TASK on r2SCAN geometries gives MgZnO2 (Pmc21) with Al on 12.5% of the Zn sites (2.6×10²¹ cm⁻³) (ordered alloy, periodic array of neutral dopants, at the undoped r2SCAN lattice, no spin-orbit coupling) (remark: the same calculation in HSE06 missed its lab check) a theoretical ΔEg on doping (host-like band edges) of -0.101 eV.
LAK on r2SCAN geometries gives the R3m phase of InGaZnO4 with germanium impurities occupying 4% of the indium lattice sites (4.9×10²⁰ per cm³) (crystal with Ga and Zn in separate layers, periodic array of neutral dopants, at the undoped r2SCAN lattice, no spin-orbit coupling) (remark: the same calculation in HSE06 missed its lab check) a theoretical ΔEg (undoped host, same electron density, jellium background) of 0.006 eV, an absorption-edge upshift ΔE (undoped host + jellium, same electron concentration n) of 0.773 eV, an optical effective mass m*_opt of the dopant-free host with as many extra electrons and a uniform neutralizing background of 0.359 m0 and an unscreened plasma energy ħω_p of the undoped host at the same electron density in jellium of 1.37 eV.